{"formula": "Cu₂SSe₂Si", "sg": "Cmc2₁, No. 36", "xc": "PBEsol", "remark": "without LO-TO splitting", "highest zone-center phonon frequency [cm-1]": 438}
{"formula": "Co₂Ni", "sg": "I4₁/amd, No. 141", "case": "(001) face, 10.3 Å thick layer", "xc": "r2SCAN", "net magnetic moment [μB/atom]": 1.46}
{"formula": "Al₄Ga₂PdY", "sg": "P4/mmm, No. 123", "xc": "TM", "density of states within about 0.4 eV of the Fermi level [states/eV per atom]": 0.219}
{"formula": "GdO₄Sr₂", "sg": "Pbam, No. 55", "case": "(100) face, 9.2 Å thick layer", "xc": "r2SCAN", "largest spin moment on one atom [μB]": 6.800}
{"formula": "CuInSn", "sg": "R3̄m, No. 166", "case": "(112̄0) face, 4.5 Å thick layer", "xc": "HSE06", "remark": "doubtful", "density of states within about 0.2 eV of the Fermi level [states/eV per atom]": 0.338}
{"formula": "Au₂Ca₂PSb", "sg": "P3m1, No. 156", "xc": "PBEsol", "bulk modulus [GPa]": 60}
{"formula": "C₅Hf₂Nb₂Ti", "sg": "R3m, No. 160", "case": "substitutional Zr on the Ti site, 1-in-4 replacement", "xc": "r2SCAN", "density of states within about 0.4 eV of the Fermi level [states/eV per atom]": 0.272}
{"formula": "Al₃NiPt", "sg": "P3m1, No. 156", "xc": "PET-OMat-S (machine-learned potential)", "lowest optical phonon at the zone centre (negative if imaginary) [cm⁻¹]": 142.1}
{"formula": "Sb₄Se₃", "sg": "C2/m, No. 12", "xc": "TM", "density of states within about 0.4 eV of the Fermi level [states/eV per atom]": 0.131}
{"formula": "Ca2Au2AsSb", "sg": "P3m1", "case": "(11-20) surface, 9.0 Å film", "xc": "PBEsol", "surface energy [J/m2]": 0.70}
{"formula": "HfNiP", "sg": "Pnma, No. 62", "case": "substitutional Nb on the Hf site, 1-in-8 replacement", "xc": "optB88-vdW", "density of states within about 0.4 eV of the Fermi level [states/eV per atom]": 0.491}
{"formula": "Al₄As₂GaSb₃", "sg": "I4̄m2, No. 119", "case": "substitutional Cd on the Ga site, 1-in-5 replacement", "xc": "r2SCAN", "substitution energy [eV]": 0.78}
{"formula": "C₅Hf₂MoTi₂", "sg": "R3̄m, No. 166", "case": "neutral Hf-site vacancy, 40-atom supercell", "xc": "r2SCAN", "mean outward shift of the defect site's first shell of neighbours [Å]": 0.040, "largest shift of a host atom [Å]": 0.102}
{"formula": "2H-AlP", "expt.": "AlP (zincblende, F-43m): formation enthalpy -164.4 kJ/mol (298.15 K)", "xc": "PBEsol", "formation energy [eV/atom]": -0.57}
{"formula": "Ge₂La₂Sc", "sg": "P4/mbm, No. 127", "case": "(100) face, 14.9 Å thick layer", "xc": "HISS+SOC", "calculated band gap [eV]": 0.00}
{"formula": "Ta2MoAlN2", "sg": "P4/nmm", "xc": "MS-PBEl", "density of states within about 0.4 eV of the Fermi level [states/eV per atom]": 0.301}
{"formula": "S₂Si", "sg": "Pna2₁, No. 33", "case": "(100) face, 11.7 Å thick layer", "xc": "r2SCAN", "ionization energy [eV]": 6.54}
{"formula": "InSn", "sg": "I41/amd", "case": "(110) surface, 5.1 Å film", "xc": "BEEF-vdW", "remark": "doubtful: it includes the strain energy of another functional's geometry", "surface energy [J/m2]": 0.35}
{"formula": "Co₂MgNb", "sg": "Fm3̄m, No. 225", "case": "(110) face, 4.2 Å thick layer", "xc": "r2SCAN", "density of states within about 0.2 eV of the Fermi level [states/eV per atom]": 0.895, "spin polarisation near the Fermi level [%]": -39.79, "largest spin moment on one atom [μB]": 1.151}
{"formula": "Au₃InSc₂", "sg": "P3̄m1, No. 164", "xc": "PET-OMat-S (machine-learned potential)", "elastic constant C44 [GPa]": 21.83, "Poisson's ratio (Hill average)": 0.372, "longitudinal speed of sound in a polycrystal [km/s]": 3.401, "transverse speed of sound in a polycrystal [km/s]": 1.536, "elastic Debye temperature [K]": 190.7}
{"formula": "AsScTeY", "sg": "R3m, No. 160", "case": "(112̄0) face, 10.0 Å thick layer", "xc": "optPBE-vdW", "remark": "doubtful: it includes the strain energy of another functional's geometry", "surface energy [J/m2]": 1.09}
{"formula": "In2GaN3", "sg": "C2221", "xc": "r2SCAN", "lattice constant a [Å]": 4.855, "lattice constant b [Å]": 14.40, "lattice constant c [Å]": 4.824}
{"formula": "Ba₂LaNbO₆", "sg": "C2/m, No. 12", "case": "substitutional Ni on the Nb site, 1-in-4 replacement", "xc": "PBEsol", "substitution energy [eV]": 9.22}
{"formula": "AuCo₄Ru₄", "sg": "I4/mmm, No. 139", "xc": "HSEsol", "density of states within about 0.4 eV of the Fermi level [states/eV per atom]": 0.676, "energy of mixing from Ru4Au5 and Ru4Co5 in the I4/mmm structure [meV/atom]": 462.8}